Calculated properties

crystal  symmetry  system  method  theoretical energy band gap [eV]
rhombohedral Ni3CoSi4  R3  (11-20)-plane biaxial strain: +2%  hybrid DFT (HSE06)  0.00